Formula & Symmetry & Case & Functional & Volume [Å³/atom] \\
\hline
CdBi2Te2Se2 & C2, #5 & - & PET-OMat-S (machine-learned potential) & 33.1 \\
B4N2AsP & Pm & at 4.5 GPa & AM05 & 8.8 \\
CaLa2Se3 & P-3m1, #164 & - & PBEsol & 26.6 \\
ordered Na0.5K0.5Cl & R-3m, #166 & - & PBEsol & 25.9 \\
NiCu2Ag & P2/m, #10 & - & EAM (force field) & 13.3 \\
HfPt5 & Cmmm, #65 & - & MACE-MPA-0 (machine-learned potential) & 16.2 \\
MgGeP2 & P-4m2 & -1% uniaxial strain along [100] & PBEsol & 21.7 \\
CsSnF2Br & Cm, #8 & - & PBEsol+D3(BJ) & 27.1 \\
W2GeP & P4mm & - & HSEsol & 14.1 \\
Ti3NbIn2 & P4/mmm, #123 & at 10 GPa & SOGGA11 & 17.9 \\
K4CuP2S8 & P-1, #2 & - & r²SCAN+rVV10 & 25.1 \\
In2Ga3Al2As7 & R3m, #160 & - & GFN1-xTB (tight binding) & 23.8 \\
VMn3 & Pm-3m & - & HSEsol & 10.7 \\
Co5NiAl2 & I4/mmm & - & PET-OMat-S (machine-learned potential) & 11.4 \\
YTi2InC & P4/mmm & - & N12 & 17.3 \\
SrHOBr & P63mc & - & HSE06 & 20.4 \\